Simulation summary

We ran r2SCAN on a near-interface O vacancy with incorporated NH in model 2 of the a-SiO₂/a-InGaZnO₄ stack (3.2 Å into the amorphous InGaZnO4 from interface 1) (remark: one site in one model; shallow levels aren't counted; the passivant doesn't stay bonded at the defect; includes a wider rearrangement of the stack) and found that its stable charge state at the a-InGaZnO₄ VBM is 2 e and its charge state of lowest formation energy at the conduction band minimum of amorphous InGaZnO₄ is 0.00 e.
When a Ga vacancy containing 3 extra H near the interface of an amorphous Al₂O₃ film on amorphous InGaZnO₄ (0.4 Å into the amorphous InGaZnO4 from interface 1) is calculated with TASK (remark: one site in one model; shallow levels aren't counted; includes a wider rearrangement of the stack), the stable charge state at the a-InGaZnO₄ VBM is 4 e and the charge state of lowest formation energy at the conduction band minimum of amorphous InGaZnO₄ is 0.00 e.